1. InGaZnO₄ in a low-density amorphous state at 4.75 g/cm³, In atom (neighbours O at 2.06, 2.08 and 2.14 Å; H at 1.71 Å; nearest metal Zn at 3.16 Å; 1.71 Å from the defect) at interstitial H (charge -1; as H on metal; nearest metals In at 1.7 Å, Zn at 2.8 Å, Ga at 3.6 Å and Ga at 3.8 Å): r2SCAN ΔSCF (remark: not checked against measurements; a learned potential made the glass; usually not the lowest form at this charge; without the cell's charged background, about 0.2 eV higher per unit of positive charge) core-level In 3d binding-energy shift (relative to its element's mean in the defect-free film) -0.25 eV